Within r²SCAN-D4//ωB97X-D3(BJ), the gas-phase dissociative ionization e⁻ + APTES → CH3CH2OSi(CH2CH2CH2)(OCH2CH3)2 + NH2⁺ + 2 e⁻ (parent molecule: (3-aminopropyl)triethoxysilane) (remark: not checked against measurements) is found to have a thermochemical reaction threshold ΔE(0 K) of 14.37 eV.